First-principles data

Compound & System & Method & Remark & Reorganisation energy λ for q = -2, starting at the q = -3 equilibrium geometry [eV] & Reorganisation energy λ for q = -3, starting at the q = -2 equilibrium geometry [eV] \\
\hline
beta-Si3N4 & boron–carbon complex (B_Si–C_Si), total magnetic moment 1 μB for q = -2 and 0 μB for q = -3 & DD-r2SCAN & the pair isn't bound at some charges; such values missed their lab check & 2.76 & 2.08 \\